Compound & Symmetry & Method & Bulk modulus B [GPa] & expt. \\
\hline
InGa$_5$Te$_5$Se & Cm, No. 8 & MACE-MPA-0+D3(BJ) (machine-learned potential) & 28 & - \\
In5P3As2 & I-4m2 & DFT-PBE & 55 & - \\
Mg$_3$Al$_2$S$_6$ & Pnnm, No. 58 & PET-MAD-S 1.6 (machine-learned potential) & 53 & - \\
HfNF & P-1, No. 2 & DFT-PBE & 106 & - \\
ScAlO$_3$ (scandium aluminate) & R3c, No. 161 & rigid-ion Morse (force field) & 211 & ScAlO3 (orthorhombic perovskite, Pnma): bulk modulus = 218 GPa (298 K) \\
Ca$_4$Mg$_3$PbGe$_4$ & P-43m, No. 215 & DFT-PBE & 36 & - \\
ordered Hf$_{0.5}$Zr$_{0.5}$N & P4/mmm, No. 123 & DFT-r2SCAN & 277 & - \\
Cs$_2$SrPbF$_6$ & Fm-3m, No. 225 & DFT-PBE & 39 & - \\